Calculated properties

Crystal & Space group & System & Theory & Remark & Binding energy E$_{b}$ between the vacancy and the N interstitial (zero-point vibrations omitted, positive if binding is favourable) [eV] & Energy released when the vacancy captures an interstitial N atom (positive if exothermic, with r²SCAN zero-point correction) [eV] \\
\hline
V$_{2}$AlC & P6$_{3}$/mmc & nitrogen trapped by the aluminum vacancy, N coordinated by 2 Al and 2 V & PBEsol on rescaled r2SCAN geometries & not checked against measurements & 0.29 & 0.31 \\